Computed values

DFT (r2SCAN) run on FeGa [P4/mmm] finished: largest atomic moment = 2.61 μB, magnetisation = 0.00 T, size of the spin polarisation at Fermi level = 0.00 %, lead of parallel spins over the best other order = -134 meV per magnetic atom
DFT (r2SCAN) run on Ge2O10Ru3 [P2_1/c] finished: largest atomic moment = 1.08 μB, magnetisation = 0.00 T, lead of parallel spins over the best other order = -14 meV per magnetic atom
DFT (r2SCAN) run on CeSc2In9(BO3)12 [P3] (remark: the magnetic order is undecided) finished: largest atomic moment = 0.96 μB, magnetisation = 0.02 T, lead of parallel spins over the best other order = 0.0 meV per magnetic atom
DFT (r2SCAN) run on PaV26 [Im-3m] (remark: the magnetic order is undecided) finished: largest atomic moment = 0.93 μB, magnetisation = 0.00 T, size of the spin polarisation at Fermi level = 0.00 %, lead of parallel spins over the best other order = -9 meV per magnetic atom
HSE06+D3 run on Mo17S36Tc [Amm2] (remark: the magnetic order is undecided) finished: largest atomic moment = 0.45 μB, magnetisation = 0.01 T
DFT (r2SCAN) run on Li31MnO8SCl15 [Cm] finished: largest atomic moment = 3.82 μB, magnetisation = 0.00 T, lead of parallel spins over the best other order = -1 meV per magnetic atom
r2SCAN+rVV10 run on Ge3La5 [P6_3/mcm] (remark: the magnetic order is undecided) finished: largest atomic moment = 0.15 μB, magnetisation = 0.07 T, size of the spin polarisation at Fermi level = 28 %
DFT (r2SCAN) run on As17Co2Zr16 [P-3m1] (remark: the magnetic order is undecided) finished: largest atomic moment = 0.74 μB, magnetisation = 0.03 T, size of the spin polarisation at Fermi level = 2 %, lead of parallel spins over the best other order = 0.0 meV per magnetic atom
hybrid DFT (HSE06) run on Ti8Sn15WO48 [Cmm2] (remark: the magnetic order is undecided) finished: largest atomic moment = 0.65 μB, magnetisation = 0.00 T
DFT (r2SCAN) run on BCoFe2 [Pnma] finished: largest atomic moment = 2.45 μB, magnetisation = 1.87 T, size of the spin polarisation at Fermi level = 47 %, lead of parallel spins over the best other order = 146 meV per magnetic atom
DFT (r2SCAN) run on K3IrO5 [P1] finished: largest atomic moment = 0.61 μB, magnetisation = 0.00 T, lead of parallel spins over the best other order = -6 meV per magnetic atom
DFT (r2SCAN) run on FeMoP [P4/nmm] finished: largest atomic moment = 0.50 μB, magnetisation = 0.03 T, size of the spin polarisation at Fermi level = 6 %, lead of parallel spins over the best other order = -7 meV per magnetic atom
r2SCAN+U run on RhMoO4 [Cmmm] finished: largest atomic moment = 0.79 μB, magnetisation = 0.01 T, size of the spin polarisation at Fermi level = 25 %, lead of parallel spins over the best other order = -4 meV per magnetic atom
DFT (r2SCAN) run on B3O6Ti [P6_3cm] finished: largest atomic moment = 0.43 μB, magnetisation = 0.00 T, lead of parallel spins over the best other order = -52 meV per magnetic atom
DFT (r2SCAN) run on B3NV4 [Cmcm] finished: largest atomic moment = 0.66 μB, magnetisation = 0.00 T, size of the spin polarisation at Fermi level = 0.00 %, lead of parallel spins over the best other order = -13 meV per magnetic atom
DFT (r2SCAN) run on CMo3Ni3 [Fd-3m] (remark: the magnetic order is undecided) finished: largest atomic moment = 0.20 μB, magnetisation = 0.10 T, size of the spin polarisation at Fermi level = 14 %, lead of parallel spins over the best other order = 1 meV per magnetic atom
DFT (r2SCAN) run on Fe13Si3 [Pm-3m] finished: largest atomic moment = 2.85 μB, magnetisation = 2.00 T, size of the spin polarisation at Fermi level = 51 %, lead of parallel spins over the best other order = 95 meV per magnetic atom
DFT (r2SCAN) run on Ca3FeLiO6 [R-3c] finished: largest atomic moment = 2.38 μB, magnetisation = 0.00 T, lead of parallel spins over the best other order = -10 meV per magnetic atom
DFT (r2SCAN) run on Mn4N5Sc [C2/m] finished: largest atomic moment = 3.28 μB, magnetisation = 0.00 T, size of the spin polarisation at Fermi level = 0.00 %, lead of parallel spins over the best other order = -76 meV per magnetic atom
DFT (r2SCAN) run on AsB2FeNi4Zn2 [P4/mbm] finished: largest atomic moment = 1.71 μB, magnetisation = 0.00 T, size of the spin polarisation at Fermi level = 0.00 %, lead of parallel spins over the best other order = -38 meV per magnetic atom
DFT (r2SCAN) run on Cl2Fe3MnSiTe2 [P3m1] (remark: the magnetic order is undecided) finished: largest atomic moment = 4.52 μB, magnetisation = 0.11 T, size of the spin polarisation at Fermi level = 55 %, lead of parallel spins over the best other order = -0.1 meV per magnetic atom
HSE06+D3 run on BiCuF8 [P-1] finished: largest atomic moment = 1.29 μB, magnetisation = 0.00 T, lead of parallel spins over the best other order = -106 meV per magnetic atom
DFT (r2SCAN) run on Co4CsO8 [P6_3/mmc] (remark: the magnetic order is undecided) finished: largest atomic moment = 0.90 μB, magnetisation = 0.06 T, size of the spin polarisation at Fermi level = 100 %, lead of parallel spins over the best other order = -13 meV per magnetic atom
DFT (r2SCAN) run on Mo2Ni3Si [P63/mmc] (remark: the magnetic order is undecided) finished: largest atomic moment = 0.43 μB, magnetisation = 0.00 T, size of the spin polarisation at Fermi level = 0.00 %, lead of parallel spins over the best other order = 0.0 meV per magnetic atom